DFT results

* Sr16BiCo7Nb8O48 [P-1]: r2SCAN+U magnetization M 0.03 μB per atom
* TlAg16B15Se32 [I-4]: r2SCAN magnetization M 0.00 μB per atom
* Mg2CdZn2S5 [I-4m2]: HSE06 magnetization M 0.00 μB per atom
* LiInTeSe [Cc]: r2SCAN+rVV10 magnetization M 0.00 μB per atom